First-principles data

Formula & Space group & System & Method & Remark & Result \\
\hline
HfCl₄ on unpassivated, bare Pt(111) & - & coverage 0.94 per nm², intact & r2SCAN+rVV10 & - & shortest bond from adsorbate Hf to surface Pt 2.52 Å; shortest bond from adsorbate Cl to surface Pt 2.42 Å; largest change in Hf-Cl bond length on adsorption 0.213 Å \\
wurtzite GaN with Er on 41.7% of the cation sites & - & stress-free, one quasi-random Ga28Er20N48 cell, uniform polarization reversal through the layered hexagonal structure & HSE06 on r2SCAN+rVV10 geometries & 4f levels left out & theoretical band gap (at the transition state) 2.23 eV \\
gas-phase reaction MgCp(OiPr) → MgCp + OiPr & - & - & a collision-limit estimate on PBE0-D3(BJ) & not checked against measurements & log10 of an upper bound on the high-pressure rate constant in s⁻¹ (200 °C) -23.8; log10 of an upper bound on the high-pressure rate constant in s⁻¹ (300 °C) -16.5; log10 of an upper bound on the high-pressure rate constant in s⁻¹ (400 °C) -11.4 \\
aqueous cleavage of the Si-O bond of Si(CH(CH3)2)(OH)2-OSiH3 (a cluster model of a low-k film or a silane's monolayer) by F⁻ & - & 3 further explicit waters, etchant at 1 mol/L, associative path & PBE0-D3(BJ)/SMD//B3LYP-D4 & this method missed its lab check & Gibbs energy of the reactant complex relative to the separated reactants (25 °C) 16.2 kJ/mol; Gibbs energy of the first transition state relative to the separated reactants (Si-F forms, 25 °C) 58.3 kJ/mol; Gibbs energy of the intermediate relative to the separated reactants (adduct, 25 °C) 56.6 kJ/mol; Gibbs energy of the second transition state relative to the separated reactants (Si-O breaks, 25 °C) 76.1 kJ/mol; Gibbs energy of the product complex relative to the separated reactants (25 °C) 31.8 kJ/mol \\
amorphous GaZnO_x (Ga/Zn = 1/2) & - & Ga atom (bonded to 4 O; 3.68 Å from the defect) at an O vacancy (charge +2; the missing O was bonded to 4 Zn; nearest metals Zn at 2.1 Å, Zn at 2.4 Å, Zn at 2.5 Å, Zn at 2.9 Å and Ga at 3.0 Å) & DFT (r2SCAN) & not checked against measurements; a learned potential made the glass; includes a lasting rearrangement of the glass; without the cell's charged background, about 0.2 eV higher per unit of positive charge; with the core hole its sign may differ & initial-state Ga 1s binding-energy shift (relative to its element's mean in the defect-free film) 0.01 eV; initial-state Ga 1s binding-energy shift (relative to the same atom without the defect) 0.61 eV \\
gas-phase reaction Pt(acac)2 + HF → PtF(acac) + Hacac & - & acac: acetylacetonato & transition-state theory on CCSD(T)//PBE0-D3(BJ) & not checked against measurements; the saddle lies below the separated products; a lower saddle may have been missed; the barrier from the reactants' complex may be much higher & log10 of the rate per molecule in s⁻¹ under 100 Pa of the co-reactant (200 °C) -12.3; log10 of the rate per molecule in s⁻¹ under 100 Pa of the co-reactant (300 °C) -8.2; log10 of the rate per molecule in s⁻¹ under 100 Pa of the co-reactant (400 °C) -5.6 \\
low-density non-crystalline InGaZnO₄ (mass density 5.24 g/cm³) & - & O atom (bonded to 2 In and 1 Ga; 3.00 Å from the defect) at an O vacancy (charge +2; the missing O was bonded to 1 In and 2 Ga; nearest metals Ga at 1.9 Å, Ga at 2.2 Å, In at 2.7 Å, Ga at 3.2 Å and Zn at 3.5 Å) & DFT (r2SCAN) & such values missed their lab check; a learned potential made the glass & quadrupole coupling C_Q of ¹⁷O 5.54 MHz; field-gradient asymmetry η 0.27 \\
gaseous Si2Cl6 & - & name: hexachlorodisilane (HCDS) & ωB97X-D3(BJ) & - & Si-Si distance 2.306 Å; Si-Cl distance (center to ligand) 2.028 Å; Cl-Si-Cl angle (at the central atom) 110 degrees; Cl-Si-Si angle (at the central atom) 109 degrees \\
bare W(110) surface & - & triisobutylaluminium adsorbed, 1.48 nm² cell & rev-vdW-DF2//r2SCAN+rVV10 & this method missed its lab check on desorption & molecular adsorption energy (negative if bound) -2.59 eV \\
cubic indium(III) oxide & - & pair made of Si replacing In and interstitial O (Si_{In}–Oᵢ), charge +2, spin 1/2, on the In site with 6 O at a mean 2.19 Å, about C1 symmetry, nucleus: In with 6 O at 2.11 to 2.21 Å, 4.47 Å from the atom with the most spin & r2SCAN on HSE06 geometries & the isotropic part lacks core polarization & isotropic ¹¹⁵In hyperfine coupling a -30.0 MHz; axial ¹¹⁵In hyperfine coupling b (A∥ = a + 2b) 1.83 MHz \\
α-quartz silica & - & pair made of As replacing Si and B replacing Si (As_{Si}–B_{Si}), charge -1, spin 1/2, about C1 symmetry, nucleus: B with 4 O at 1.45 to 1.49 Å, part of the defect, 2.9 Å from the atom with the most spin & r2SCAN on HSE06 geometries & this charge is never the stable one; in a test radical the isotropic part was over 25% off the all-electron value & isotropic ¹¹B hyperfine coupling a -8.77 MHz; axial ¹¹B hyperfine coupling b (A∥ = a + 2b) 1.73 MHz \\
amorphous In-Ga-Zn oxide (In:Ga:Zn = 3:1:1) & - & In atom (bonded to 5 O; 3.11 Å from the defect) at interstitial H (charge +1; as a hydroxyl; nearest metals Zn at 2.4 Å, In at 2.6 Å, Ga at 2.7 Å, In at 3.1 Å and In at 3.1 Å) & LAK on r2SCAN geometries & such values missed their lab check, which had only other elements; a learned potential made the glass & quadrupole coupling C_Q of ¹¹⁵In 279 MHz \\
[WO₂F(OH)(H₂O)₂] = [WO₂F(OH)₂(H₂O)]⁻ + H⁺ in aqueous solution & - & - & PBE0-D3(BJ)/SMD//B3LYP-D4 with 12 explicit outer waters & the same calculation in ωB97M-V/SMD missed its lab check; the method's mean absolute error on like measurements is 2.2 log units & pKa at 25 °C 0.1 \\
cyclo-[CH₂CH₂CH₂CH₂CH₂CH] on Al-terminated Al₃Ti(110) & - & - & rev-vdW-DF2 & - & shortest bond from adsorbate C to surface Al 2.05 Å; C-C bond length within the adsorbate 1.53 Å \\
CO2 adsorbed on Ir(211) & - & - & rev-vdW-DF2 & - & zero-point energy change on adsorption -0.01 eV; net Bader charge on the adsorbate -0.53 e; work function change on adsorption (one adsorbate per 1.09 nm²) 0.63 eV; highest harmonic wavenumber of the adsorbate 1643 cm-1 \\
Ni5 P3 Sr1 & Cmcm & r2SCAN structure, axes a < c < b & hybrid DFT (HSE06) & - & mean Fermi velocity 4.31 ×10⁵ m/s \\
dissociation of adsorbed NH₂CH₂CH₂NH into adsorbed NH₂CH₂CH₂N and H on the Al/Ni-terminated NiAl(110) surface & - & - & r2SCAN+rVV10//rev-vdW-DF2 & the same calculation in rev-vdW-DF2 missed its lab check & activation barrier from the adsorbed reactant 1.04 eV \\
the gas-phase dissociative ionization e⁻ + Me2S → CH3SCH2⁺ + H + 2 e⁻ & - & parent molecule: dimethyl sulfide & B2GP-PLYP-D3(BJ)//ωB97X-D3(BJ) & not checked against measurements & thermochemical threshold energy at 0 K 10.83 eV \\
H₂O on a-HfO₂ with 6.7 F per nm² & - & coverage 0.84 per nm², intact & rev-vdW-DF2//r2SCAN+rVV10 & not checked against measurements; one small patch, and a learned potential made the glass; the surface is metastable, as it has a lower form; a bond of the surface opens & adsorption energy (negative if bound) -1.19 eV \\
gas-phase reaction SiH3OCH(CH2N(CH3)2)(CH3) → CH3N(CH3)CH2C(CH3)O + SiH4 & - & - & transition-state theory on ωB97M(2)//PBE0-D3(BJ) with Lindemann falloff & the same calculation in ωB97M-V missed its lab check on main-group rates & log10 of the rate constant in s⁻¹ (300 °C, in 100 Pa of N2) -10.7 \\
SiO₂-covered 4H-SiC(11̄00) & - & mean line of the regular Si atoms inside the amorphous SiO2 in a stack & HSE06 ΔSCF & one small model of the interface; includes this model's interface dipole & core-level Si 2p binding energy (from the valence band maximum of 4H-SiC, calibrated to one measured line) 101.84 eV \\
amorphous In-Ga-Zn oxide (In:Ga:Zn = 2:1:3) & - & O atom (bonded to 1 In, 1 Ga and 2 Zn; 2.82 Å from the defect) at interstitial H (charge +1; as a hydroxyl; nearest metals Zn at 2.5 Å, Zn at 2.5 Å, In at 2.7 Å, Zn at 2.7 Å and In at 3.0 Å) & HSE06 on r2SCAN geometries & such values missed their lab check; a learned potential made the glass; the sign means little, as η is near 1 & quadrupole coupling C_Q of ¹⁷O -3.83 MHz \\
gas-phase dissociative ionization e⁻ + TaO(OMe)3 → Ta(OMe)3⁺ + O + 2 e⁻ & - & - & ωB97M-V//ωB97X-D3(BJ) & not checked against measurements & thermochemical threshold energy at 0 K 13.56 eV \\
amorphous In-Ga-Zn-O (In:Ga:Zn = 10:1:1) & - & In atom (bonded to 5 O at 2.06 to 2.21 Å) (the highest in coupling of 3 such), defect-free, quenched sample 1 & HSE06 on r2SCAN geometries & such values missed their lab check, which had only other elements; a learned potential made the glass; the sign means little, as η is near 1 & quadrupole coupling C_Q of ¹¹⁵In 272 MHz \\
the reaction CH3CH2CH2* → CH3CHCH2* + H* on Si-terminated CoSi2(111) & - & - & rev-vdW-DF2 & not checked against measurements & reaction energy (each species adsorbed separately) 0.52 eV \\
decomposition of surface-bound MoOF to surface-bound MoO and fluorine adatom on Mo(321) & - & - & rev-vdW-DF2 & this method puts whole depositions too far uphill & reaction energy (each species adsorbed separately) -0.49 eV \\
ordered Hf₀.₅Zr₀.₅O₂ & Cmmm & Cu interstitial (Cuᵢ) & DFT (r2SCAN) & - & distance from the Cu atom to its nearest neighbour, O (charge +2) 1.86 Å \\
reaction Mo((CH3)3CN)2(NH2)* → Mo((CH3)3CN)2(NH)* + H* on Mo/N-terminated β-Mo2N(001) & - & - & harmonic transition-state theory on r2SCAN+rVV10//rev-vdW-DF2 & the same calculation in rev-vdW-DF2 missed its lab check on barriers; the program warned about an electronic state & log10 of the forward rate constant in s⁻¹ (200 °C) 3.0; log10 of the forward rate constant in s⁻¹ (300 °C) 4.9; log10 of the forward rate constant in s⁻¹ (400 °C) 6.3; log10 of the backward rate constant in s⁻¹ (300 °C, per site at unit coverages) 2.1 \\
an O vacancy near the interface of orthorhombic Hf0.5Zr0.5O2(100) on amorphous Al2O3 & - & 0.7 Å into the amorphous Al2O3 from interface 1, total charge 0, reaction: the O vacancy + H2 → 2 H on its cations & HISS & one path at one site in one model; may include a change elsewhere in the stack; not checked against measurements & energy of the final state relative to the neutral site alone and H2 in the gas -1.45 eV \\
amorphous indium gallium zinc oxide (In:Ga:Zn = 2:1:1 in atomic ratio) with interstitial oxygen & - & charge -2, as an oxide ion, with O bonded to Zn at 2.02 Å, Ga at 2.04 Å, In at 2.12 Å, In at 2.44 Å & DFT (r2SCAN) & a learned potential made the glass & highest harmonic wavenumber of the defect's atoms, with the host held 554 cm-1; Bader charge of that O -1.33 e \\
amorphous InGaO_x (In/Ga = 1/1) & - & O atom (neighbours Ga at 1.80 Å (which has 5 O), Ga at 1.86 Å (4 O), In at 2.07 Å (4 O); 3.74 Å from the defect) at an O vacancy holding one H (charge 0; as H on metal; the missing O was bonded to 3 In; nearest metals In at 1.9 Å, In at 2.1 Å, Ga at 3.2 Å, In at 3.3 Å and In at 3.5 Å) & HSE06 on r2SCAN geometries & not checked against measurements; a learned potential made the glass; it may ionize in a larger cell; this form is never the stable one in HSE06 & isotropic ¹⁷O hyperfine coupling -60.5 MHz; principal ¹⁷O hyperfine value (smallest in size) -49.2 MHz; principal ¹⁷O hyperfine value (middle in size) -49.5 MHz; principal ¹⁷O hyperfine value (largest in size) -83.0 MHz \\
diffusion of the Mo vacancy in bulk C11b MoSi2 & - & - & DFT (r2SCAN) & not checked against measurements & migration barrier 5.90 eV \\